[MEAM (force field)] cubic titanium monocarbide, (001) surface plane, d_slab = 17.2 Å: surface energy = 2.97 J m-2 [measured: TiC (Fm-3m): mean surface energy 1.19 J/m² (polycrystal)]
[PET-OMAD-S (machine-learned potential)] ZnLi in Fd3̄m, (001) surface plane, d_slab = 5.9 Å: surface energy = 0.93 J m-2
[DFT-PBEsol] Hf₂N₂O in C2/m, (100) surface plane, d_slab = 4.4 Å: surface energy = 1.99 J m-2
[MACE-MPA-0 (machine-learned potential)] zinc-blende magnesium selenide, (110) surface plane, d_slab = 10.5 Å: surface energy = 0.46 J m-2
[PET-OMat-S (machine-learned potential)] Ti₂Si₃Ge in C2, (100) surface plane, d_slab = 8.5 Å: surface energy = 1.62 J m-2
[PET-OMAD-S (machine-learned potential)] gamma-titanium aluminide, (101) surface plane, d_slab = 13.9 Å: surface energy = 1.82 J m-2
[DFT-PBE] IrNbGe in Pnma, (010) surface plane, d_slab = 3.9 Å: surface energy = 1.82 J m-2
[DFT (LDA)] TiHf₃C₄ in R3̄m, (112̄0) surface plane, d_slab = 6.4 Å: surface energy = 3.90 J m-2
[vdW-DF] W2MoSi6 in C222, (001) surface, 6.6 Å film (remark: doubtful: it includes the strain energy of another functional's geometry): surface energy = 1.92 J m-2
[AM05] baddeleyite-type TaNO, (001) surface plane, d_slab = 5.1 Å (remark: doubtful: it includes the strain energy of another functional's geometry): surface energy = 1.68 J m-2
[PBE+D3(BJ)] gallium(III) phosphide, (110) surface plane, d_slab = 7.7 Å: surface energy = 1.00 J m-2 [measured: surface energy 1.5 J/m² (single crystal, (110) face, indentation bend fracture)]
[DFT (LDA)] platinum digermanide in Pnnm, (010) surface plane, d_slab = 15.5 Å (remark: doubtful: it includes the strain energy of another functional's geometry): surface energy = 1.37 J m-2
[EAM (force field)] L12-ordered CuAu₃, (111) surface plane, d_slab = 4.6 Å: surface energy = 1.28 J m-2
[DFT-PBE] nickel monosilicide in Pmmn, (001) surface plane, d_slab = 14.0 Å (remark: doubtful: it includes the strain energy of another functional's geometry): surface energy = 1.85 J m-2
[DFT (LDA)] VHfSi₄ in Amm2, (010) surface plane, d_slab = 7.1 Å (remark: doubtful: it includes the strain energy of another functional's geometry): surface energy = 1.97 J m-2
[PET-MAD-S 1.6 (machine-learned potential)] Zr2Si in I4/mcm, (101) surface, 10.3 Å film: surface energy = 2.03 J m-2
[PET-OMAD-S (machine-learned potential)] TaHfB₂ in P4/mmm, (110) surface plane, d_slab = 7.0 Å: surface energy = 2.12 J m-2
[r²SCAN+rVV10] W₂TaCN₂ in Amm2, (010) surface plane, d_slab = 4.4 Å (remark: doubtful: it includes the strain energy of another functional's geometry): surface energy = 3.32 J m-2
[WC] Zr in Fm-3m, (001) surface, 11.2 Å film (remark: doubtful: it includes the strain energy of another functional's geometry): surface energy = 1.56 J m-2 [measured: Zr (α (hcp), P63/mmc): mean surface energy 1.9 J/m²]
[MACE-MPA-0 (machine-learned potential)] LiCl in P63mc, (10-10) surface, 13.6 Å film: surface energy = 0.20 J m-2
[r²SCAN+D3(BJ)-ATM] niobium mononitride in I4₁md, (110) surface plane, d_slab = 17.5 Å: surface energy = 3.23 J m-2
[MACE-MPA-0 (machine-learned potential)] HgSe in P3221, (10-10) surface, 4.9 Å film: surface energy = 0.33 J m-2
[DFT-PBEsol] CoNi4Al5 in P4/mmm, (110) surface, 6.0 Å film: surface energy = 1.92 J m-2
[SevenNet-0 (machine-learned potential)] cerium monotelluride in Fm3̄m, (001) surface plane, d_slab = 6.2 Å: surface energy = 0.31 J m-2
[PET-MAD-S 1.6 (machine-learned potential)] Ga6AsP2Sb3 in P31m, (10-10) surface, 12.5 Å film: surface energy = 0.46 J m-2
[DFT (LDA)] θ-aluminum oxide, (001) surface plane, d_slab = 10.9 Å: surface energy = 1.89 J m-2 [measured: Al2O3 (phase not stated): mean surface energy 0.905 J/m² (polycrystal)]
[DFT-r2SCAN] chalcopyrite Ga₂PAs, (110) surface plane, d_slab = 17.7 Å (remark: doubtful: it includes the strain energy of another functional's geometry): surface energy = 0.83 J m-2
[r²SCAN+D3(BJ)] Li₂ClF in P4/mmm, (110) surface plane, d_slab = 16.5 Å: surface energy = -0.10 J m-2
[PET-OMAD-S (machine-learned potential)] YSc2InN4 in I-4m2, (100) surface, 6.9 Å film: surface energy = 1.06 J m-2
[PBEsol+U] rutile titania, (110) surface plane, d_slab = 6.5 Å (remark: doubtful: it includes the strain energy of another functional's geometry): surface energy = 0.70 J m-2 [measured: TiO2 (rutile, P42/mnm): mean surface energy 2.2 J/m² (calorimetry)]
[revTPSS] Pb₅S₄Se in C2/m, (100) surface plane, d_slab = 12.3 Å (remark: doubtful: it includes the strain energy of another functional's geometry): surface energy = 0.45 J m-2
[DFT-PBE] SnCu₂Ag in P2₁/m, (010) surface plane, d_slab = 9.0 Å: surface energy = 0.69 J m-2